Simulation summary

At the r²SCAN+U level, monoclinic RbCrPuO6 (space group #4) shows a magnitude of the Pu spin magnetic moment with spin-orbit coupling of 2.27 Bohr magnetons.

According to r²SCAN, rhombohedral CoPt3 (space group #166) has a magnitude of the Co spin magnetic moment with spin-orbit coupling of 2.19 Bohr magnetons and a total spin magnetization with SOC of 2.87 μB per formula unit.

At the r²SCAN level, tetragonal MnCuAu5 (space group #123) shows a magnitude of the Mn spin magnetic moment with spin-orbit coupling of 4.39 Bohr magnetons.

At the r²SCAN+U level, monoclinic Pu2(SO4)3 (space group #15) shows a magnitude of the Pu spin magnetic moment with spin-orbit coupling of 4.28 Bohr magnetons and a total spin magnetization with SOC of 9.71 μB per formula unit.

According to r²SCAN+U, monoclinic Tl3PuF7 (space group #8) has a magnitude of the Pu spin magnetic moment with spin-orbit coupling of 3.35 Bohr magnetons and a total spin magnetization with SOC of 3.85 μB per formula unit.

At the r²SCAN+rVV10 level, Tl3NpGe2Se6 (space group C2/m) shows a magnitude of the Np spin magnetic moment with spin-orbit coupling of 2.82 Bohr magnetons.

At the r²SCAN+rVV10 level, monoclinic K2Cu2CrTe4 (space group #12) shows a magnitude of the Cr spin magnetic moment with spin-orbit coupling of 3.19 Bohr magnetons.

According to r²SCAN, tetragonal BaCuCm2O5 (space group #127) has a magnitude of the Cu spin magnetic moment with spin-orbit coupling of 0.59 Bohr magnetons and a magnitude of the Cm spin magnetic moment with spin-orbit coupling of 6.13 Bohr magnetons.